1. fluorinated monoclinic HfO₂(001) surface with 7.6 bridging F atoms per nm², surface Hf atom (bonded to 4 O and 2 F, and to F of the adsorbate; 0.9 Å below the adsorbate-free surface's top heavy atom) beside intact adsorbed MoF6, areal coverage of 0.95 per square nanometer: r²SCAN ΔSCF on r²SCAN+rVV10 geometries (remark: its lab check passed, but had no case like this; one of several forms of this termination; the surface is metastable, as it has a lower form; partly dissociated, with a bond stretched by over 18%; at best metastable, as a reacted form is lower; less sure for a transition metal in a compound) core-level Hf 4f7/2 binding-energy shift (relative to the substrate's own line) 0.28 eV, initial-state part of the Hf 4f7/2 shift (relative to the substrate's own line) -0.04 eV, final-state (screening) part of the Hf 4f7/2 shift (relative to the substrate's own line) 0.32 eV